Task: estimate the PBEsol on rescaled r²SCAN geometries result for one He atom captured by the Al monovacancy in rhodium aluminide [No. 221] (remark: not checked against measurements).
Answer: log10 of the vacancies per host atom needed to trap half of the He (100 °C) -50.1, log10 of the vacancies per host atom needed to trap half of the He (400 °C) -27.4 and log10 of the vacancies per host atom needed to trap half of the He (800 °C) -16.9

Task: estimate the r²SCAN+rVV10 on rescaled r²SCAN geometries result for He trapped at a vacancy of Al in IrAl [Pm-3m] (remark: not checked against measurements; the real crystal is probably full of vacancies, unlike this ideal one).
Answer: log10 of the vacancies per host atom needed to trap half of the He (100 °C) -58.4, log10 of the vacancies per host atom needed to trap half of the He (400 °C) -32.2 and log10 of the vacancies per host atom needed to trap half of the He (800 °C) -20.0